DFT results

According to r2SCAN+rVV10, ScPTe [Pmmn] has a theoretical band gap of 0.00 eV.